Calculated properties

Within r2SCAN, rhombohedral DyNi₃Al₉ intermetallic in R32 is found to have an interband ε2 (3 eV) of 24 and an interband ε2 (5 eV) of 8.5.
Zr<sub>7</sub>Zn in Fm-3m was studied in r2SCAN, where its interband ε2 (0.5 eV) equals 108, its interband ε2 (0.75 eV) equals 72, its interband ε2 (1 eV) equals 43, its interband ε2 (1.25 eV) equals 37, its interband ε2 (1.5 eV) equals 31 and its interband ε2 (2 eV) equals 14.
Within r2SCAN, Ti2MnIr2AuAl2 in P-4m2 is found to have an interband ε2 (0.5 eV) of 33, an interband ε2 (0.75 eV) of 30, an interband ε2 (1 eV) of 19, an interband ε2 (1.25 eV) of 19, an interband ε2 (1.5 eV) of 21 and an interband ε2 (2 eV) of 21.
InV<sub>2</sub>Cl<sub>6</sub> in P-31m was studied in r²SCAN+U+rVV10, where its interband ε2 (0.5 eV) equals 3.8, its interband ε2 (0.75 eV) equals 11, its interband ε2 (1 eV) equals 5.8, its interband ε2 (1.25 eV) equals 2.3, its interband ε2 (1.5 eV) equals 0.63 and its interband ε2 (2 eV) equals 0.03.
Within r2SCAN, CaMgAu<sub>4</sub>Zn<sub>2</sub> in R-3m is found to have an interband ε2 (3 eV) of 7.6 and an interband ε2 (5 eV) of 3.9.
Within r²SCAN+rVV10, Ba2In2Sb2P in P-1 is found to have an interband ε2 (3 eV) of 12 and an interband ε2 (5 eV) of 6.8.
TiNb<sub>5</sub>Mn<sub>6</sub> in Immm was studied in r2SCAN, where its interband ε2 (3 eV) equals 29 and its interband ε2 (5 eV) equals 16.
Within r2SCAN, YTa2B6 in P6/mmm is found to have an interband ε2 (0.5 eV) of 55, an interband ε2 (0.75 eV) of 31, an interband ε2 (1 eV) of 22, an interband ε2 (1.25 eV) of 19, an interband ε2 (1.5 eV) of 15 and an interband ε2 (2 eV) of 15.
SrLa<sub>2</sub>Zn<sub>6</sub> in P6/mmm was studied in r2SCAN, where its interband ε2 (0.5 eV) equals 92, its interband ε2 (0.75 eV) equals 43, its interband ε2 (1 eV) equals 35, its interband ε2 (1.25 eV) equals 31, its interband ε2 (1.5 eV) equals 21 and its interband ε2 (2 eV) equals 11.
Within r²SCAN+rVV10, Y8Pt3Te4S in R-3m is found to have an interband ε2 (0.5 eV) of 56, an interband ε2 (0.75 eV) of 24, an interband ε2 (1 eV) of 12, an interband ε2 (1.25 eV) of 9.8, an interband ε2 (1.5 eV) of 6.1 and an interband ε2 (2 eV) of 3.5.
SrCoGe3 in I4mm was studied in r2SCAN, where its interband ε2 (3 eV) equals 13 and its interband ε2 (5 eV) equals 8.8.
Within r2SCAN, GaSnGe<sub>2</sub> in I-42d is found to have an interband ε2 (3 eV) of 7.4 and an interband ε2 (5 eV) of 10.
Cs<sub>4</sub>PtH<sub>6</sub> in Im-3m was studied in r²SCAN+rVV10, where its interband ε2 (0.5 eV) equals 11, its interband ε2 (0.75 eV) equals 2.8, its interband ε2 (1 eV) equals 1.1, its interband ε2 (1.25 eV) equals 2.1, its interband ε2 (1.5 eV) equals 3.3 and its interband ε2 (2 eV) equals 1.0.
Within r2SCAN, Y<sub>6</sub>Au<sub>5</sub>Zn in Cmmm is found to have an interband ε2 (3 eV) of 7.4 and an interband ε2 (5 eV) of 6.4.
CaY<sub>3</sub>Si<sub>8</sub> in P-4m2 was studied in r2SCAN, where its interband ε2 (3 eV) equals 11 and its interband ε2 (5 eV) equals 8.1.
Within r2SCAN, Ba<sub>3</sub>Pd<sub>3</sub>Zn<sub>8</sub> in Immm is found to have an interband ε2 (3 eV) of 8.8 and an interband ε2 (5 eV) of 3.7.
Within r²SCAN+rVV10, LaPtSb in P6<sub>3</sub>/mmc is found to have an interband ε2 (3 eV) of 12 and an interband ε2 (5 eV) of 8.3.
Cu<sub>3</sub>Au<sub>12</sub>Zn in P4/mmm was studied in r2SCAN, where its interband ε2 (3 eV) equals 9.6 and its interband ε2 (5 eV) equals 4.6.
Within r2SCAN, Pa<sub>2</sub>MgIr<sub>2</sub> in P4/mbm is found to have an interband ε2 (0.5 eV) of 95, an interband ε2 (0.75 eV) of 59, an interband ε2 (1 eV) of 42, an interband ε2 (1.25 eV) of 36, an interband ε2 (1.5 eV) of 29 and an interband ε2 (2 eV) of 24.
Within r2SCAN, ThCr2Si2-type BaPd2As2 in I4/mmm is found to have an interband ε2 (0.5 eV) of 17, an interband ε2 (0.75 eV) of 13, an interband ε2 (1 eV) of 9.3, an interband ε2 (1.25 eV) of 13, an interband ε2 (1.5 eV) of 15 and an interband ε2 (2 eV) of 13.
Within r2SCAN, FeNi6As in P4/mmm is found to have an interband ε2 (0.5 eV) of 49, an interband ε2 (0.75 eV) of 41, an interband ε2 (1 eV) of 52, an interband ε2 (1.25 eV) of 56, an interband ε2 (1.5 eV) of 43 and an interband ε2 (2 eV) of 28.
DyCr<sub>2</sub>Si<sub>2</sub> in I4/mmm was studied in r2SCAN, where its interband ε2 (0.5 eV) equals 8.3, its interband ε2 (0.75 eV) equals 27, its interband ε2 (1 eV) equals 24, its interband ε2 (1.25 eV) equals 18, its interband ε2 (1.5 eV) equals 12 and its interband ε2 (2 eV) equals 29.
W<sub>2</sub>NiIr in Pmmm was studied in r2SCAN, where its interband ε2 (3 eV) equals 23 and its interband ε2 (5 eV) equals 14.
Within r2SCAN, Mg<sub>4</sub>Au<sub>3</sub>Sn in R-3m is found to have an interband ε2 (0.5 eV) of 65, an interband ε2 (0.75 eV) of 54, an interband ε2 (1 eV) of 71, an interband ε2 (1.25 eV) of 44, an interband ε2 (1.5 eV) of 31 and an interband ε2 (2 eV) of 10.
Within r2SCAN, Ba<sub>2</sub>Mg<sub>17</sub> in R-3m is found to have an interband ε2 (3 eV) of 4.8 and an interband ε2 (5 eV) of 1.1.
Within r2SCAN, BaAu<sub>4</sub>Ga<sub>2</sub>Al in R-3m is found to have an interband ε2 (3 eV) of 12 and an interband ε2 (5 eV) of 3.4.
Within r2SCAN, La<sub>2</sub>SbO<sub>2</sub> in I4/mmm is found to have an interband ε2 (0.5 eV) of 0.13, an interband ε2 (0.75 eV) of 0.04, an interband ε2 (1 eV) of 0.04, an interband ε2 (1.25 eV) of 0.16, an interband ε2 (1.5 eV) of 0.15 and an interband ε2 (2 eV) of 0.07.
SrAuGa2Sn in Imm2 was studied in r2SCAN, where its interband ε2 (3 eV) equals 16 and its interband ε2 (5 eV) equals 5.0.
Mg<sub>2</sub>Ir<sub>3</sub>Si in Cmmm was studied in r2SCAN, where its interband ε2 (0.5 eV) equals 34, its interband ε2 (0.75 eV) equals 20, its interband ε2 (1 eV) equals 14, its interband ε2 (1.25 eV) equals 17, its interband ε2 (1.5 eV) equals 15 and its interband ε2 (2 eV) equals 15.
Within r2SCAN, Mg<sub>3</sub>Zn<sub>2</sub>In<sub>2</sub> in C2/m is found to have an interband ε2 (0.5 eV) of 108, an interband ε2 (0.75 eV) of 67, an interband ε2 (1 eV) of 51, an interband ε2 (1.25 eV) of 30, an interband ε2 (1.5 eV) of 23 and an interband ε2 (2 eV) of 27.
Y<sub>2</sub>Ga<sub>3</sub>Al<sub>2</sub> in Cmcm was studied in r2SCAN, where its interband ε2 (0.5 eV) equals 67, its interband ε2 (0.75 eV) equals 40, its interband ε2 (1 eV) equals 32, its interband ε2 (1.25 eV) equals 26, its interband ε2 (1.5 eV) equals 27 and its interband ε2 (2 eV) equals 31.
Within r2SCAN, Zr<sub>2</sub>TiInN in P4/mmm is found to have an interband ε2 (0.5 eV) of 57, an interband ε2 (0.75 eV) of 48, an interband ε2 (1 eV) of 30, an interband ε2 (1.25 eV) of 21, an interband ε2 (1.5 eV) of 18 and an interband ε2 (2 eV) of 21.